First-principles data

HSE06 run on Bi2RuCoO6 (C2/m), under 3 GPa (remark: doubtful) finished: magnetic moment = 0.46 Bohr magnetons per atom